DFT results

AuMg3 (10-11) (P-3c1), Mg-terminated, with MgAu beneath by r²SCAN → work function φ 3.63 eV
AgBaSeF (P4/nmm), V_Se by DD-RSH-CAM → (+1/+2) thermodynamic transition level above the valence band edge 1.23 eV, (+1/+2) thermodynamic transition level below the conduction band edge 1.78 eV, (0/+1) thermodynamic transition level above the valence band edge 1.33 eV, (0/+1) thermodynamic transition level below the conduction band edge 1.69 eV
cubic Sc2O3 (Ia-3), Al on Sc's site, site 8a at 0 0 0 by r2SCAN with HSE06 band edges → ZPL energy for electron capture by the +1 charge state 5.02 eV, structural relaxation energy after a defect of charge +1 captures an electron 1.14 eV, average vibrational quantum for electron capture by a centre of charge +1 60 meV, lower bound on the Huang–Rhys factor S for electron capture in charge state +1 18.8, classical electron capture barrier for charge state +1 3.33 eV, Eem (radiative e⁻ capture, initial charge +1) 3.89 eV
CuDy3GeSe7 (P63), Mg_Cu, at the defect's most favorable μ limit by r2SCAN with HSE06 band edges → defect formation enthalpy with the Fermi energy at midgap 0.78 eV
Ca2P2S6 (P21/c), Br_S, reduced coordinates (0.38, 0.01, 0.76), position 4e by DD-RSH-CAM (remark: further charges may be stable) → (−1/+1) thermodynamic transition level above the valence band edge 2.63 eV, (−1/+1) thermodynamic transition level below the conduction band edge 2.30 eV
wurtz-kesterite SnCoLi2S4 (011), terminated by Li0.5S (out of LiS), with CoS beneath, from the bulk band edges by HSE06 → electron affinity χ 3.64 eV
Bi2SrO6 (P-31m), V_Bi by r2SCAN with HSE06 band edges → (+2/+3) thermodynamic transition level above the valence band edge 1.03 eV, (+2/+3) thermodynamic transition level below the conduction band edge 1.74 eV
AgYBaSe3 (100) (P21/m), Ag-terminated, with Se beneath, from the bulk band edges by r2SCAN+rVV10 → E_vac − E_VBM 4.95 eV
Ag2CdGeS4 (Pmn21), Cd on Ag's site, in the growth that favours it most by r2SCAN with HSE06 band edges (remark: further charges may be stable) → E_f(q = +1, EF = E_VBM) -0.76 eV, E_f(q = 0, EF = E_VBM) 0.97 eV, E_f(q = -1, EF = E_VBM) 3.12 eV
Pd5Mn3 (Cmmm), V_Pd^0, 2b position, fractional coordinates (0.5, 0, 0), palladium-rich conditions by r²SCAN → unrelaxed defect formation energy 1.68 eV, variation of the total magnetic moment 0.4 μ_B
GaAlN2 (I-42d), (110) surface, ending in GaAlN2 over GaAlN2 by r²SCAN → specific surface energy 2.28 J/m2
As2TeSe2 (C2/m), small electron polaron by r2SCAN+rVV10 (remark: The perfect crystal gains by a distortion that a defect or a carrier set off in another calculation, so it is probably unstable at 0 K, and these numbers are for the undistorted form; no self-trapped carrier was found) → EST 0.00 eV